{"formula": "Sn3GeO8", "sg": "P-4m2", "case": "at 2.5 GPa", "xc": "r²SCAN", "lowest zone-centre optic mode frequency (negative when imaginary) [cm-1]": 52.53, "ε_∞ (isotropic average)": 3.756, "mean long-wavelength refractive index": 1.938, "refractive index difference n_e − n_o": 0.021}
{"formula": "Sc3HfZr2Ni6", "sg": "C2/m", "case": "+1% biaxial strain in the (001) plane", "xc": "r²SCAN+rVV10", "mean atomic volume [Å^3/atom]": 16}
{"formula": "Pd2SrSb", "sg": "R-3m, rhombohedral", "xc": "WC", "near-Fermi-level density of states (DOS, window half-width ≈ 0.2 eV) [states/eV per atom]": 0.459, "mean magnitude of the group velocity on the Fermi surface [10⁵ m/s]": 5.874}
{"formula": "NbTiN", "sg": "P4/nmm, tetragonal", "xc": "GGA-PBEsol", "bulk elastic modulus [GPa]": 234}